PET-OMat-S (machine-learned potential) gives MoCu5 [R32] a bulk modulus of 157 GPa.
r2SCAN gives Te substituting for Se (8-fold site) in CmSe2 [P4/nmm] (1 out of 16) an energy of substitution of 0.51 eV.
r2SCAN+rVV10 predicts that a neutral Tc-on-Li antisite in LiCa2TcH6 [Fm-3m] (40-atom cell, from the pure elements) has a defect formation energy of 2.23 eV.
PBEsol predicts that a neutral O interstitial in L10 CoNi [P4/mmm] (32-atom cell) has a near-Fermi-level density of states (DOS, window half-width ≈ 0.4 eV) of 1.170 states/eV per atom, a spin polarisation near the Fermi level of -64.57 % and a largest local spin magnetic moment μ_spin of 1.663 Bohr magnetons.
PBEsol predicts that RbKCdO2(1 1 0) [I4mm] (11.3 Å slab) has a calculated minimum direct energy gap of 1.706 eV.
r2SCAN gives As substituting for Sb in CuSbSe [P213] (1 out of 8) an energy of substitution of 0.10 eV.
PBEsol+DMFT gives Sb substituting for Si in Cu2MnSiSe4 [I-42m] (1 out of 4) a long-time d-shell moment in the paramagnet (maximum over sites) of 4.801 Bohr magnetons and a largest unscreened (instantaneous) d-shell local moment of 4.822 Bohr magnetons.
r2SCAN gives Ti3Cu4Ge2(10-10) [P-62m] (5.3 Å slab) a surface energy γ of 2.10 J m-2.
r2SCAN+SOC predicts that Ag9AuSn4 [P1] (far pair) (remark: doubtful: it includes the strain energy of another functional's geometry) has a defect pairing energy (negative when pairing is favourable) of 0.000 eV.
rev-vdW-DF2 predicts that neutral Al on the Ga site in ordered HfGa0.5Al1.5 [R-3m] (24-atom supercell) has a near-Fermi-level density of states (DOS, window half-width ≈ 0.4 eV) of 0.366 states/eV per atom.
HSE06 predicts that Y6AlSb2(10-10) [P-62m] (21.2 Å slab) has a calculated energy gap of 0.00 eV.
TM predicts that As substituting for Sn in Mn3Sn [P63/mmc] (1 out of 6) has a near-Fermi-level density of states (DOS, window half-width ≈ 0.4 eV) of 0.835 states/eV per atom, a spin polarisation near the Fermi level of 11.71 %, a total magnetization of the cell of 30.08 Bohr magnetons and a largest local spin magnetic moment μ_spin of 1.804 Bohr magnetons.